Calculated properties

compound, symmetry, case, functional, work function [eV]
Ca2Cu2Sn, C2/c, "(010) surface, 11.2 Å film", HSE06, 3.20